MACE-MPA-0 (machine-learned potential) predicts that Cd1 Ir1 Sr1 Zn1 (Cm, No. 8) has a highest phonon frequency at q = 0 for the cell used in the calculation of 186.9 cm-1 and a ΔE$_{mix}$ vs. R3m SrIrZn$_2$ and R3m SrIrCd$_2$ of 47.51 meV atom⁻¹.
GGA-PBEsol gives CuAlCl4 (C2) (remark: doubtful: it relaxed to a cell whose proportions differ from the given one's by over 8%) a highest phonon frequency at q = 0 for the cell used in the calculation of 492.4 cm-1.
r²SCAN+D3(BJ) gives NaLi2AgHfS4 (P-42m) a highest phonon frequency at q = 0 for the cell used in the calculation of 456.6 cm-1 and a ΔE$_{mix}$ vs. P$\bar{4}$3m NaAg$_3$HfS$_4$ and P$\bar{4}$3m NaLi$_3$HfS$_4$ of -6.693 meV atom⁻¹.
LDA predicts that Cd2Hg2SSeTe2 (Amm2) has a highest phonon frequency at q = 0 for the cell used in the calculation of 240.4 cm-1 and a ΔE$_{mix}$ vs. Amm2 Hg$_4$SSeTe$_2$ and Amm2 Cd$_4$SSeTe$_2$ of 3.759 meV atom⁻¹.
r²SCAN predicts that Br5 Cl1 Cs2 Zr1 (Cm, No. 8) has a highest phonon frequency at q = 0 for the cell used in the calculation of 292.4 cm-1 and a ΔE$_{mix}$ vs. P$\bar{3}$m1 Cs$_2$ZrCl$_6$ and P$\bar{3}$m1 Cs$_2$ZrBr$_6$ of 2.181 meV atom⁻¹.
r²SCAN predicts that Hf1 S8 Sn3 (P2, No. 3) has a highest phonon frequency at q = 0 for the cell used in the calculation of 361.9 cm-1 and a ΔE$_{mix}$ vs. Pbcn SnS$_2$ and Pbcn HfS$_2$ of 4.833 meV atom⁻¹.
PET-OMat-S (machine-learned potential) gives Ag2 Ta3 (Fmmm, No. 69) a highest phonon frequency at q = 0 for the cell used in the calculation of 175.4 cm-1.
r²SCAN gives O8 Sn3 V1 (Immm, No. 71) a highest phonon frequency at q = 0 for the cell used in the calculation of 785.6 cm-1 and a largest local magnetic moment (spin contribution) of 0.895 μB.